Computed values

Crystal & Space group & System & Method & Remark & ΔE_sub [eV] \\
\hline
R8 silicon & #148 & substitutional arsenic atom (site 2 of 2), on 1 of 32 sublattice sites & DFT (LDA) & doubtful: it includes the strain energy of another functional's geometry & 0.45 \\